Calculations on the gas-phase ion-pair formation e⁻ + GaMe2(SMe) → GaMe(SMe)⁺ + CH3⁻ + e⁻ with CCSD(T)//ωB97X-D3(BJ) (remark: not checked against measurements) yield a thermochemical threshold energy at 0 K of 9.59 eV. With B2GP-PLYP-D3(BJ)//ωB97X-D3(BJ), we obtain for dissociative electron attachment to gas-phase Mg(NH₂) giving NH₂⁻ and Mg (remark: not checked against measurements) a thermochemical threshold energy at 0 K of 1.29 eV.